Simulation summary

[RPBE] Al adatom on Al/Y-terminated C15 Al2Y(110), unreconstructed, termination with the lowest surface energy (remark: the same calculation in r2SCAN missed its lab check on pure metals' adatoms; a lower path may exist; uses lower magnetic states in which it wasn't relaxed; this ideal face wouldn't be stable in equilibrium): migration barrier perpendicular to [-110] = 1.92 eV
[RPBE] vacant Hf site on the Hf-terminated (110) facet of Hf2Si (structure type CuAl2), lowest-energy displacement pattern found for the top atoms in the termination's own unit cell (remark: the same calculation in r2SCAN missed its lab check on pure metals' adatoms; a lower path may exist; uses lower magnetic states in which it wasn't relaxed; this form of the face wouldn't be stable in equilibrium): migration barrier along [1-1-1] = 2.20 eV, total activation energy of diffusion (E_form + E_mig) in the [1-1-1] direction, stoichiometric crystal at 300 °C = 2.73 eV, migration barrier perpendicular to [1-1-1] = 3.24 eV, Q_⊥ (E_f + E_m) for diffusion perpendicular to [1-1-1], stoichiometric crystal at 300 °C = 3.77 eV
[r2SCAN] β-Si3N4 in P63/m, In migration by the interstitial mechanism, path: the lowest for long-range travel along one line, charge +1 (remark: not checked against measurements): migration energy = 0.05 eV, migration volume (positive if pressure raises the barrier) = 0.0 Å³, biaxial strain sensitivity of the activation energy for migration, (001) plane, tension positive = -5 meV/%, dE_m/dε (uniaxial stress ∥ [100], tensile ε > 0) = -2 meV/%
[DD-r2SCAN] diamond cubic Si, Co hopping between interstitial positions, path: the lowest for long-range travel, charge 0: migration energy = 0.19 eV
[PBEsol] diffusion of the Al self-interstitial along the Σ5 (310)[001] symmetric tilt grain boundary in L12 Al3Sc (remark: not checked against measurements): migration barrier along [001] = 0.02 eV
[r2SCAN] CuAu-I ordered GaInAs2 in P-4m2, Na hopping between interstitial positions, an ordered alloy, path: the lowest for long-range travel within one plane, charge +1 (remark: not checked against measurements): migration energy = 0.80 eV
[PBEsol] diffusion of the Si vacancy along the coincidence interface of tetragonal WSi2(110) with Ta-terminated WC-type TaN(0001), periodic interface cell with 4:9 surface cells, 0.2° between the lattices, TaN strain 3.1% × 2.3% (remark: the same calculation in r2SCAN missed its lab check; an idealized interface): migration barrier along [-111] = 1.05 eV, E_m (in-plane, ⊥ [-111]) = 1.31 eV, migration barrier along the easiest direction, referenced to bulk = 0.37 eV, migration barrier in the easiest direction minus the bulk's, plus the segregation energy = -0.88 eV
[PBEsol] Al adatom on Al-terminated Cmmm Al2Ti(001), minimum-energy unreconstructed termination, axis convention a < b (remark: the same calculation in r2SCAN missed its lab check on pure metals' adatoms; this ideal face wouldn't be stable in equilibrium): migration barrier along [100] = 0.60 eV, ΔE_mig (∥ [100], relative to lowest metastable state on path) = 0.17 eV, migration barrier perpendicular to [100] = 0.95 eV
[RPBE] nickel vacancy at the aluminum-terminated (210) face of NiAl in the CsCl structure, unreconstructed, termination with the lowest surface energy (remark: the same calculation in r2SCAN missed its lab check on pure metals' adatoms): migration barrier along [001] = 1.04 eV, total activation energy of diffusion (E_form + E_mig) in the [001] direction, stoichiometric crystal at 300 °C = 1.56 eV
[r2SCAN] alpha-Al2O3 in R-3c, V_O-mediated N_O diffusion, path: the lowest for long-range travel, charge +1 (remark: not checked against measurements): migration energy = 2.66 eV
[RPBE] Au surface vacancy on P21/m AuAl(10-1) with Al/Au termination, ideally truncated crystal, lowest-energy surface termination, cell angle beta of 92 degrees (remark: the same calculation in r2SCAN missed its lab check on pure metals' adatoms; a lower path may exist; this ideal face wouldn't be stable in equilibrium): migration barrier along [010] = 0.44 eV, total activation energy of diffusion (E_form + E_mig) in the [010] direction, stoichiometric crystal at 300 °C = 0.93 eV, migration barrier perpendicular to [010] = 0.86 eV, Q_⊥ (E_f + E_m) for diffusion perpendicular to [010], stoichiometric crystal at 300 °C = 1.36 eV
[RPBE on r2SCAN geometries] Mo2C in Pbcn, W migration by the vacancy mechanism, on Mo's site, paired with a vacancy of Mo, axes a < c < b (remark: not checked against measurements; activation energies built on it missed their lab check): migration energy in the (010) plane = 2.68 eV, E_m (3D), upper bound = 3.15 eV, highest saddle-point energy for solute jumps, relative to the most stable solute–vacancy pair = 2.68 eV
[PBEsol] monoclinic HfO2, H hopping between interstitial positions, path: the lowest for long-range travel within one plane, charge +1 (remark: not checked against measurements): migration energy = 0.50 eV
[PBEsol] silicon vacancy on the Lu/Si-terminated (001) face of LuSi in the CrB structure, unreconstructed surface (remark: the same calculation in r2SCAN missed its lab check on pure metals' adatoms; this ideal face wouldn't be stable in equilibrium): migration barrier along [100] = 1.39 eV, total activation energy of diffusion (E_form + E_mig) in the [100] direction, stoichiometric crystal at 300 °C = 2.36 eV, migration barrier perpendicular to [100] = 2.22 eV, Q_⊥ (E_f + E_m) for diffusion perpendicular to [100], stoichiometric crystal at 300 °C = 3.19 eV
[PBEsol] 2H-AlN, B hopping between interstitial positions, path: the lowest for long-range travel within one plane, charge +3 (remark: not checked against measurements): migration energy = 1.14 eV, migration volume (positive if pressure raises the barrier) = 1.8 Å³, biaxial strain sensitivity of the activation energy for migration, (001) plane, tension positive = -113 meV/%, lowest (signed) strain coefficient of the migration energy among orientations, under uniaxial tension along [100] = -65 meV/%, maximum strain derivative of the migration barrier over orientations, uniaxial stress along [100] (tensile strain positive) = 4 meV/%
[r2SCAN] diffusion of the O self-interstitial along the (-111) twin boundary in monoclinic ZrO2, defect charge -2 (remark: not checked against measurements; no finite-size charge correction; the two grains differ in potential): migration barrier along [101] = 1.35 eV, E_m (in-plane, ⊥ [101]) = 1.35 eV, migration barrier along the easiest direction, referenced to bulk = 1.15 eV
[PBEsol] bixbyite Y2O3, Li hopping between interstitial positions, path: the lowest for long-range travel, charge +1 (remark: not checked against measurements): migration energy = 0.77 eV, migration volume (positive if pressure raises the barrier) = -2.6 Å³, biaxial strain sensitivity of the activation energy for migration, (001) plane, tension positive = 24 meV/%, lowest (signed) strain coefficient of the migration energy among orientations, under uniaxial tension along [110] = -2 meV/%, maximum strain derivative of the migration barrier over orientations, uniaxial stress along [110] (tensile strain positive) = 21 meV/%
[r2SCAN] beta-Ga2O3 in C2/m, Be migration by the interstitial mechanism, path: the lowest for long-range travel along one line, charge +2 (remark: not checked against measurements): migration energy = 0.87 eV, migration volume (positive if pressure raises the barrier) = 1.8 Å³, biaxial strain sensitivity of the activation energy for migration, (001) plane, tension positive = -68 meV/%, dE_m/dε (uniaxial stress ∥ [100], tensile ε > 0) = -1 meV/%
[r2SCAN] AlTiN2 in I4_1/amd, vacancy-mediated Pt diffusion, alloy with ordered site occupancy, diffusing atom at a N lattice site, forming a pair with a missing N atom (remark: not checked against measurements; activation energies built on it missed their lab check): migration energy in the (001) plane = 4.00 eV, E_m (3D), upper bound = 4.10 eV, highest saddle-point energy for solute jumps, relative to the most stable solute–vacancy pair = 1.74 eV
[PBEsol] diffusion of the W vacancy along the coincidence interface of tetragonal WSi2(110) with N-terminated TiN(111), periodic interface cell with 4:9 surface cells, 0.2° between the lattices, TiN strain 1.2% × 0.4% (remark: the same calculation in r2SCAN missed its lab check; an idealized interface): migration barrier along [-111] = 4.04 eV, E_m (in-plane, ⊥ [-111]) = 6.31 eV, migration barrier along the easiest direction, referenced to bulk = -1.98 eV, migration barrier in the easiest direction minus the bulk's, plus the segregation energy = -4.27 eV
[PBEsol] diffusion of the Ni self-interstitial along the Σ5 (310)[001] symmetric tilt grain boundary in fluorite NiSi2 (remark: not checked against measurements; the defect's lowest form includes an antisite, and might come apart): migration barrier along [1-30] = 1.49 eV
[PBEsol] Si vacancy on Ni/Si-terminated δ-Ni2Si(001), unreconstructed, termination with the lowest surface energy (remark: the same calculation in r2SCAN missed its lab check on pure metals' adatoms; its lowest form is Si vacancy plus Ni vacancy plus Ni adatom; a lower path may exist; a lower form of the defect may exist; may not be converged with the cell's size; this ideal face wouldn't be stable in equilibrium): migration barrier perpendicular to [010] = 1.23 eV, height of the saddle point above the unreconstructed defect for motion across [010] = 1.19 eV
[PBEsol] alpha-W, V_W-mediated Ru_W diffusion, path: the lowest for long-range travel: migration energy = 1.66 eV
[r2SCAN] the Al adatom on Al/Y-terminated D019 Al3Y(0001), ideal cut (remark: this method missed its lab check on pure metals' adatoms; this ideal face wouldn't be stable in equilibrium): migration energy = 0.82 eV
[PBEsol on r2SCAN geometries] TaN in P-6m2, Si hopping between interstitial positions (remark: not checked against measurements): migration energy in the (001) plane = 2.55 eV, E_m (3D), upper bound = 4.41 eV, E_sol of Si at the highest saddle point (μ_Si = E_bulk) = 11.23 eV, energy cost of the true interstitial over the most stable form, where it replaces a host atom on its site = 1.27 eV, direct interstitial hopping barrier (no intermediate substitutional configuration) = 1.28 eV
[optB86b-vdW on r2SCAN geometries] Mo in Im-3m, vacancy-mediated Rh diffusion, occupying the Mo lattice site, associated with a missing Mo atom (remark: not checked against measurements): migration energy for three-dimensional diffusion = 1.13 eV, highest saddle-point energy for solute jumps, relative to the most stable solute–vacancy pair = 0.78 eV, solute–vacancy binding enthalpy at 0 K (positive when the pair is bound) = 0.47 eV
[PBEsol] Ag in Fm-3m, O hopping between interstitial positions, path: the lowest for long-range travel: migration energy = 0.50 eV
[PBEsol] diffusion of the interstitial C in bulk CsCl-type RhAl (remark: not checked against measurements): E_m = 0.53 eV
[optB86b-vdW on r2SCAN geometries] AlRu in Pm-3m, vacancy-mediated Cu diffusion, occupying the Al lattice site, associated with a missing Al atom (remark: not checked against measurements; a structure wasn't relaxed in its final electronic state; an upper bound; activation energies built on it missed their lab check): migration energy for three-dimensional diffusion = 3.07 eV, highest saddle-point energy for solute jumps, relative to the most stable solute–vacancy pair = 1.10 eV
[RPBE] Cu adatom on Al/Cu-terminated D513 Cu2Al3(10-10), unreconstructed, termination with the lowest surface energy (remark: the same calculation in r2SCAN missed its lab check on pure metals' adatoms; its lowest form is Cu on Al's site plus Al adatom; a lower form of the defect may exist; this ideal face wouldn't be stable in equilibrium): migration barrier along [010] = 0.65 eV, total activation energy of diffusion (E_form + E_mig) in the [010] direction, stoichiometric crystal at 300 °C = 1.05 eV, ΔE_mig (∥ [010], relative to lowest metastable state on path) = 0.44 eV, migration barrier perpendicular to [010] = 0.51 eV, Q_⊥ (E_f + E_m) for diffusion perpendicular to [010], stoichiometric crystal at 300 °C = 0.91 eV, barrier height for diffusion across [010] (lowest metastable state on the path taken as zero) = 0.30 eV
[PBEsol] C in Fd-3m, Ge migration by the interstitial mechanism, path: the lowest for long-range travel, charge 0 (remark: a change of spin could lower the barrier): migration energy = 7.27 eV
[RPBE] AlHf in Cmcm, point defect V_Hf (remark: the same calculation in r2SCAN missed its lab check on diffusion in compounds; a lower path may exist): migration energy E_m (∥ b) = 1.97 eV, total diffusion barrier along the b axis including defect formation, at stoichiometry and 300 °C = 4.66 eV